DFT results

When GdScSi [I4/mmm] is calculated with r2SCAN, the DOS at EF is 0.45 per eV per atom.
When Pt4Mn3Sc [No. 51] is calculated with r2SCAN, the DOS at EF is 0.39 per eV per atom.